Computed values

Task: estimate the r2SCAN+rVV10 result for Fe2Co19Pd9 in P31m (close pair).
Answer: density of states N(E) averaged over approximately EF ± 0.4 eV 0.807 states/eV per atom, spin polarisation near the Fermi level -66.86 %, net μ_spin per cell 44.04 Bohr magnetons, largest local magnetic moment (spin contribution) 3.185 Bohr magnetons and pair binding energy (negative = bound) 0.068 eV

Task: estimate the r²SCAN result for SnCu4Y2Ge3 in C222.
Answer: density of states N(E) averaged over approximately EF ± 0.4 eV 0.307 states/eV per atom